Computed values

According to HSE, Y3BiTe2 (C2/m, #12) has a theoretical band gap of 0.00 eV.